Simulation summary

Formula, Space group, System, Theory, Remark, Result, measured
RbGdIn₂I₆, "R3, no. 146", -, GGA-PBEsol, -, lowest optical phonon at the zone centre (negative if imaginary) 23.61 cm⁻¹, -
MoRu₂, "C2/c, no. 15", in the MoNi₂ lattice, SOGGA, -, density of states within about 0.2 eV of the Fermi level 0.686 states/eV per atom, -
PNO, Cc, -1.5% biaxial strain in the (001) plane, PET-OMAD-S (machine-learned potential), -, volume 12.5 Å³/atom, -
LaPt2Mg2, P4/mmm, -, GGA-PBEsol, -, lowest optical phonon at the zone centre (negative if imaginary) 63.06 cm⁻¹; resistivity from phonons at 300 K (in the basal plane) 16.02 μΩ cm; resistivity from phonons at 300 K (along c) 24.31 μΩ cm; electron-phonon coupling constant λ 0.349; electrons' mean free path at 300 K 8.492 nm, -
BaCuSn, "P6₃/mmc, no. 194", -, HSE, -, lowest optical phonon at the zone centre (negative if imaginary) 51.50 cm⁻¹, -
L12 PtFe₃, -, -, GGA-PBEsol, -, density of states within about 0.4 eV of the Fermi level 1.244 states/eV per atom; spin polarisation near the Fermi level -26.65 %; highest zone-centre vibration of the computed cell 297.1 cm⁻¹; largest spin moment on one atom 2.643 μB, "ordered moment = 2.7 μB (Cu3Au type, for Fe, 4.2 K, atomically ordered)"
SrTe₂O₆, "R3, no. 146", -, rVV10, -, shear modulus (Hill average) 17.23 GPa; Young's modulus (Hill average) 45.28 GPa; elastic constant C11 65.22 GPa; elastic constant C12 46.69 GPa; elastic constant C13 18.46 GPa; elastic constant C33 70.91 GPa, -
AgAuGe₂Se₂S₄, "Cm, no. 8", -, optB88-vdW, -, energy of formation -0.23 eV/atom, -
Fr₂ZnCdI₆, "P3̄m1, no. 164", -, PET-MAD-S 1.6 (machine-learned potential), without LO-TO splitting, top optical phonon 156 cm-1, -
PtPd₃, "Pm3̄m, no. 221", in the PtNi₃ lattice, HSE, -, lowest optical phonon at the zone centre (negative if imaginary) 187.1 cm⁻¹, -
Mg₂CdZn₂O₅, "Imm2, no. 44", -, GGA-PBEsol, -, elastic Debye temperature 382.5 K, -
Cd₄Hg₂Se₂TeS₃, "C2, no. 5", under an applied pressure of 6 GPa, HSE, -, longest distance from Cd to its first shell of neighbours 2.720 Å; change in volume -8.948 %, -
Rb₂CdF₂Br₂, "I4/mmm, no. 139", -, BEEF-vdW, -, bulk modulus 20 GPa, -
MoWSi₂C₄, "P3m1, no. 156", -, GGA-PBEsol, -, lowest optical phonon at the zone centre (negative if imaginary) 67.37 cm⁻¹, -
Ru₂Pt₃, "R3̄m, no. 166", biaxially strained by +2.4% in the (0001) plane, HSE, -, theoretical band gap 0.00 eV, -
BeZn₅Se₆, "P3m1, no. 156", -, r²SCAN, -, theoretical smallest direct gap 2.152 eV, -
InGa₅P₄As₂, "P3m1, no. 156", -, GGA-PBEsol, -, elastic constant C13 37.33 GPa; elastic constant C33 157.0 GPa; elastic constant C44 38.52 GPa; Poisson's ratio (Hill average) 0.253; Vickers hardness (empirical estimate) 6.690 GPa; longitudinal speed of sound in a polycrystal 5.349 km/s, -
zinc-blende MgSe, F-43m, +1.2% biaxial strain in the (111) plane, GGA-PBEsol, without LO-TO splitting, top optical phonon 266 cm-1, -
Nb₂Zn, "I4/mmm, no. 139", -, HISS, -, density of states within about 0.2 eV of the Fermi level 0.616 states/eV per atom; mean Fermi velocity 3.974 10⁵ m/s, -
LiSrIrH6, F-43m, -, mBEEF, -, energy of formation -0.57 eV/atom, -
Sr₂Ni₃, "P3̄m1, no. 164", -, WC, doubtful: it includes the strain energy of another functional's geometry, energy of formation -0.09 eV/atom, -
NbTiC₂, "Pmmn, no. 59", -, GGA-PBEsol, -, density of states within about 0.2 eV of the Fermi level 0.315 states/eV per atom; shear modulus (Hill average) 214.4 GPa; Young's modulus (Hill average) 517.6 GPa; Poisson's ratio (Hill average) 0.207; longitudinal speed of sound in a polycrystal 9.428 km/s; transverse speed of sound in a polycrystal 5.730 km/s, -
Na₃LiH₄Te₄, "P1, no. 1", -, GGA-PBEsol, -, mean electron mass 0.42 m_e, -
MgAl₂HfO₆, "R3, no. 146", -, DD-r2SCANH+SOC, -, theoretical smallest direct gap 8.413 eV, -